Computed values

Calculations on a Zn-on-Al substitution paired with a Mg-on-Al substitution in w-AlN (charge 0, spin 1, about Cs symmetry, nucleus: Al with 4 N at 1.88 to 1.93 Å, 4.94 Å from the atom with the most spin) with r2SCAN on HSE06 geometries (remark: the isotropic part lacks core polarization) yield an isotropic hyperfine parameter a for ²⁷Al of -8.86 MHz and an axial part b of the aluminum-27 hyperfine interaction (A∥ = A_iso + 2b) of 0.55 MHz. With hybrid DFT (HSE06), we obtain for Mg on Al's site next to N on O's site in alpha-Al2O3 [R-3c] (charge -1, spin 1/2, about C1 symmetry, nucleus: Al with 1 N at 1.86 Å and 5 O at 1.86 to 2.01 Å, 1.86 Å from the atom with the most spin) (remark: the isotropic part lacks core polarization) an isotropic hyperfine parameter a for ²⁷Al of -33.2 MHz and an axial part b of the aluminum-27 hyperfine interaction (A∥ = A_iso + 2b) of 0.65 MHz.